m-hafnium oxide, H interstitial defect paired with Nb at the Hf position, charge -1, spin 1/2, about C1 symmetry, nucleus: Hf with 7 O at 2.07 to 2.26 Å, 3.5 Å from the atom with the most spin | hybrid DFT (HSE06) (remark: hardly checked against measurements for such a metal; the isotropic part lacks core polarization) | ¹⁷⁷Hf principal hyperfine coupling constant (smallest in magnitude) 6.95 MHz | ¹⁷⁷Hf principal hyperfine coupling constant (middle by magnitude) 7.44 MHz | ¹⁷⁷Hf principal hyperfine coupling constant (largest in magnitude) 7.61 MHz